Computed values

Calculations on an In atom (neighbours O at 2.13, 2.16, 2.16, 2.17, 2.25 and 2.27 Å; nearest metal Zn at 3.00 Å; 2.47 Å from the defect) at interstitial H (charge +1; as a hydroxyl; nearest metals Zn at 2.3 Å, Ga at 2.4 Å, In at 2.5 Å, In at 2.8 Å and Zn at 3.0 Å) in a-InGaZnO4 cooled at a rate of 3 × 10¹² K/s with LAK on r2SCAN geometries (remark: such values missed their lab check, which had only other elements; a learned potential made the glass; includes a lasting rearrangement of the glass) yield a nuclear quadrupole interaction constant C_Q(¹¹⁵In) of -138 MHz and a quadrupolar asymmetry parameter ηQ of 0.52. With HSE06 on r2SCAN geometries, we obtain for an In atom (bonded to 6 O; to 5 O without the defect; 2.66 Å from the defect) at interstitial H (charge +1; as a hydroxyl; nearest metals Ga at 2.5 Å, Ga at 2.6 Å, In at 2.7 Å, Ga at 2.7 Å and In at 2.9 Å) in a-InGaO (In:Ga = 1:2) (remark: such values missed their lab check, which had only other elements; a learned potential made the glass; includes a lasting rearrangement of the glass) a nuclear quadrupole interaction constant C_Q(¹¹⁵In) of 270 MHz. With LAK on r2SCAN geometries, we obtain for an In atom (bonded to 5 O at 2.08 to 2.23 Å) (the higher in coupling of 2 such) in amorphous oxide with a metal composition of In:Ga:Zn = 10:1:1 (pristine, quenched model 4) (remark: such values missed their lab check, which had only other elements; a learned potential made the glass) a nuclear quadrupole interaction constant C_Q(¹¹⁵In) of 268 MHz. With r2SCAN with semicore states, we obtain for an In atom (bonded to 6 O at 2.10 to 2.31 Å) in amorphous oxide with a metal composition of In:Ga:Zn = 5:1:6 (pristine, quenched model 4) (remark: such values missed their lab check, which had only other elements; a learned potential made the glass) a nuclear quadrupole interaction constant C_Q(¹¹⁵In) of 149 MHz. With r2SCAN with semicore states, we obtain for an In atom (bonded to 6 O at 2.09 to 2.31 Å) in amorphous In-Ga-Zn oxide (In:Ga:Zn = 1:1:2) (defect-free, quenched sample 3) (remark: such values missed their lab check, which had only other elements; a learned potential made the glass) a nuclear quadrupole interaction constant C_Q(¹¹⁵In) of -215 MHz. Calculations on an In atom (bonded to 5 O; 3.79 Å from the defect) at an O vacancy holding one H (charge +1; as H on metal; the missing O was bonded to 2 Ga and 1 Zn; nearest metals Ga at 1.8 Å, Zn at 1.9 Å, Ga at 2.6 Å, Ga at 2.7 Å and Ga at 3.7 Å) in amorphous oxide with a metal composition of In:Ga:Zn = 2:1:1 with LAK on r2SCAN geometries (remark: such values missed their lab check, which had only other elements; a learned potential made the glass) yield a nuclear quadrupole interaction constant C_Q(¹¹⁵In) of -357 MHz. With LAK on r2SCAN geometries, we obtain for an In atom (bonded to 5 O at 2.06 to 2.19 Å) (the higher in coupling of 2 such) in amorphous oxide with a metal composition of In:Ga:Zn = 4:1:1 (pristine, quenched model 1) (remark: such values missed their lab check, which had only other elements; a learned potential made the glass) a nuclear quadrupole interaction constant C_Q(¹¹⁵In) of 228 MHz. Calculations on an In atom (bonded to 5 O; to 6 O without the defect; 2.42 Å from the defect) at an O vacancy (charge +2; the missing O was bonded to 3 In and 1 Zn; nearest metals Zn at 1.9 Å, In at 2.3 Å, In at 2.4 Å, In at 2.6 Å and In at 3.4 Å) in amorphous oxide with a metal composition of In:Ga:Zn = 3:1:2 with LAK on r2SCAN geometries (remark: such values missed their lab check, which had only other elements; a learned potential made the glass; includes a lasting rearrangement of the glass; the sign means little, as η is near 1) yield a nuclear quadrupole interaction constant C_Q(¹¹⁵In) of 196 MHz. With LAK on r2SCAN geometries, we obtain for an In atom (bonded to 5 O; 2.87 Å from the defect) at interstitial H (charge +1; as a hydroxyl; nearest metals Zn at 2.2 Å, Ga at 2.4 Å, In at 2.5 Å, In at 2.8 Å and In at 2.9 Å) in amorphous oxide with a metal composition of In:Ga:Zn = 5:1:3 (remark: such values missed their lab check, which had only other elements; a learned potential made the glass) a nuclear quadrupole interaction constant C_Q(¹¹⁵In) of 268 MHz. With LAK on r2SCAN geometries, we obtain for an In atom (bonded to 5 O; 3.98 Å from the defect) at an O vacancy (charge 0; the missing O was bonded to 1 In, 1 Ga and 2 Zn; nearest metals Zn at 1.5 Å, Ga at 1.7 Å, In at 1.9 Å, Zn at 2.6 Å and Zn at 3.6 Å) in amorphous In-Ga-Zn oxide (In:Ga:Zn = 2:1:2) (remark: such values missed their lab check, which had only other elements; a learned potential made the glass) a nuclear quadrupole interaction constant C_Q(¹¹⁵In) of 271 MHz. Calculations on an In atom (bonded to 5 O; 3.74 Å from the defect) at interstitial H (charge -1; as H on metal; nearest metals Ga at 1.6 Å, In at 2.5 Å, Ga at 3.0 Å, Ga at 3.2 Å and Ga at 3.5 Å) in a-InGaO (In:Ga = 1:5) with r2SCAN (remark: such values missed their lab check, which had only other elements; a learned potential made the glass; usually not the lowest form at this charge) yield a nuclear quadrupole interaction constant C_Q(¹¹⁵In) of 356 MHz and a quadrupolar asymmetry parameter ηQ of 0.33. Calculations on an In atom (neighbours O at 2.12, 2.16, 2.17, 2.20 and 2.33 Å; H at 1.90 Å; nearest metal In at 3.21 Å; 1.9 Å from the defect) at an O vacancy holding two H (charge 0; as two H on metals; the missing O was bonded to 4 In; nearest metals In at 2.0 Å, In at 2.2 Å, In at 2.3 Å, In at 2.6 Å and In at 3.7 Å) in In2O3 in the amorphous state with r2SCAN (remark: such values missed their lab check, which had only other elements; a learned potential made the glass) yield a nuclear quadrupole interaction constant C_Q(¹¹⁵In) of 141 MHz and a quadrupolar asymmetry parameter ηQ of 0.02. With LAK on r2SCAN geometries, we obtain for an In atom (bonded to 4 O; to 5 O without the defect; 2.16 Å from the defect) at an O vacancy holding two H (charge +2; as one H on metal and a hydroxyl; the missing O was bonded to 3 In and 1 Zn; nearest metals Zn at 2.1 Å, In at 2.1 Å, In at 2.2 Å, In at 2.7 Å and Zn at 2.8 Å) in amorphous In-Zn oxide (In:Zn = 1:3) (remark: such values missed their lab check, which had only other elements; a learned potential made the glass) a nuclear quadrupole interaction constant C_Q(¹¹⁵In) of -273 MHz. Calculations on an In atom (bonded to 5 O; 3.24 Å from the defect) at an O vacancy holding two H (charge +2; as one H on metal and a hydroxyl; the missing O was bonded to 2 Ga and 1 Zn; nearest metals Ga at 1.8 Å, Zn at 1.9 Å, Ga at 2.0 Å, Ga at 3.2 Å and Ga at 3.4 Å) in amorphous oxide with a metal composition of In:Ga:Zn = 1:1:4 with LAK on r2SCAN geometries (remark: such values missed their lab check, which had only other elements; a learned potential made the glass) yield a nuclear quadrupole interaction constant C_Q(¹¹⁵In) of -104 MHz. With LAK on r2SCAN geometries, we obtain for an In atom (bonded to 6 O; 3.70 Å from the defect) at an O vacancy (charge +2; the missing O was bonded to 3 In; nearest metals In at 2.2 Å, In at 2.3 Å, In at 2.3 Å, In at 3.6 Å and In at 3.6 Å) in a-InGaO (In:Ga = 3:1) (remark: such values missed their lab check, which had only other elements; a learned potential made the glass) a nuclear quadrupole interaction constant C_Q(¹¹⁵In) of 179 MHz. With LAK on r2SCAN geometries, we obtain for an In atom (bonded to 5 O; 3.69 Å from the defect) at an O vacancy (charge +2; the missing O was bonded to 1 In and 2 Zn; nearest metals In at 2.4 Å, Zn at 2.4 Å, Zn at 2.7 Å, In at 3.6 Å and In at 3.7 Å) in a-InZnO (In:Zn = 5:1) (remark: such values missed their lab check, which had only other elements; a learned potential made the glass) a nuclear quadrupole interaction constant C_Q(¹¹⁵In) of 178 MHz. With HSE06 on r2SCAN geometries, we obtain for an In atom (bonded to 6 O at 2.07 to 2.27 Å) in a-InZnO (In:Zn = 2:1) (pristine, quenched model 2) (remark: such values missed their lab check, which had only other elements; a learned potential made the glass) a nuclear quadrupole interaction constant C_Q(¹¹⁵In) of -182 MHz. Calculations on an In atom (bonded to 6 O at 2.05 to 2.39 Å) in amorphous oxide with a metal composition of In:Ga:Zn = 1:2:1 (pristine, quenched model 3) with HSE06 on r2SCAN geometries (remark: such values missed their lab check, which had only other elements; a learned potential made the glass) yield a nuclear quadrupole interaction constant C_Q(¹¹⁵In) of -303 MHz. With r2SCAN, we obtain for an In atom (bonded to 6 O; 2.60 Å from the defect) at interstitial H (charge +1; as a hydroxyl; nearest metals In at 2.6 Å, Ga at 2.6 Å, In at 2.7 Å, Ga at 2.7 Å and Ga at 3.0 Å) in amorphous In-Ga-Zn oxide (In:Ga:Zn = 2:2:1) (remark: such values missed their lab check, which had only other elements; a learned potential made the glass) a nuclear quadrupole interaction constant C_Q(¹¹⁵In) of 337 MHz and a quadrupolar asymmetry parameter ηQ of 0.66. With LAK on r2SCAN geometries, we obtain for an In atom (bonded to 4 O; to 5 O without the defect; 2.13 Å from the defect) at an O vacancy (charge +2; the missing O was bonded to 3 In; nearest metals In at 2.1 Å, In at 2.3 Å, In at 2.9 Å, Zn at 2.9 Å and Zn at 3.1 Å) in a-InZnO (In:Zn = 1:5) (remark: such values missed their lab check, which had only other elements; a learned potential made the glass; includes a lasting rearrangement of the glass) a nuclear quadrupole interaction constant C_Q(¹¹⁵In) of -272 MHz. With LAK on r2SCAN geometries, we obtain for an In atom (bonded to 6 O; 3.54 Å from the defect) at an O vacancy (charge 0; the missing O was bonded to 2 In, 1 Ga and 1 Zn; nearest metals Ga at 1.6 Å, In at 1.7 Å, Zn at 2.1 Å, In at 2.5 Å and In at 3.5 Å) in amorphous oxide with a metal composition of In:Ga:Zn = 2:3:1 (remark: such values missed their lab check, which had only other elements; a learned potential made the glass) a nuclear quadrupole interaction constant C_Q(¹¹⁵In) of 75 MHz. With LAK on r2SCAN geometries, we obtain for an In atom (bonded to 6 O; 2.78 Å from the defect) at an O vacancy holding one H (charge +1; as H on metal; the missing O was bonded to 4 In; nearest metals In at 2.1 Å, In at 2.2 Å, In at 2.8 Å, Zn at 3.2 Å and In at 3.2 Å) in a-InZnO (In:Zn = 1:1) (remark: such values missed their lab check, which had only other elements; a learned potential made the glass; includes a lasting rearrangement of the glass) a nuclear quadrupole interaction constant C_Q(¹¹⁵In) of -253 MHz.